DFT results

| Formula | Symmetry | Theory | Result | measured |
|---|---|---|---|---|
| monoclinic CuGa5S8 | C2 | r2SCAN | volume per atom 20.7 Å³/atom | - |
| diamond-cubic Ge | Fd-3m | r2SCAN | a-axis lattice thermal conductivity at 300 K (r2SCAN, phonon BTE) 62.39 W/m-K; b-axis κl at T = 300 K obtained by solving the BTE with the r²SCAN functional 62.39 W/m-K; κL along c at 300 K (r2SCAN-BTE) 62.39 W/m-K; phonon MFP at 50% of cumulative κL at 300 K from the Boltzmann transport equation with r2SCAN 355.3 nm; isotope-pure κph at T = 300 K, averaged over directions (BTE, r2SCAN) 70.80 W/m-K; four-phonon scattering fraction for heat-carrying modes at 300 K from the Boltzmann transport equation with r2SCAN 8.2 % | thermal conductivity = 63 W/(m K) (300 K, lattice part), thermal conductivity = 60.2 W/(m K) (diamond, 300 K) |